DFT results

* bare Cu2O(111), reaction InMe3 → InMe2* + Me* (dissociative adsorption), lateral cell size 1.24 nm²: r2SCAN+rVV10 (remark: the reference surface relaxed to a lower form; the surface rearranged as it relaxed; charges from the smooth valence density) total Bader charge of the incoming gas-phase atoms at the transition state 0.16 e, q_Bader of the atoms that came from the gas, with the products adsorbed 0.32 e
* bare (110) face of InP, reaction AsH3(g) → AsH2* + H* (dissociative adsorption; AsH2 goes to the In atom and H to the P atom) at two top atoms that face each other across a trough (bare In and bare P), lateral cell size 1.47 nm²: r2SCAN+rVV10 (remark: charges from the smooth valence density) total Bader charge of the incoming gas-phase atoms at the transition state -0.08 e, q_Bader of the atoms that came from the gas, with the products adsorbed -0.70 e